DFT results

* triclinic Pd12P11S13 in P1: r2SCAN K_0 54 GPa
* tetragonal Cu2Ni13Ge5 in P4/m: r2SCAN K_0 207 GPa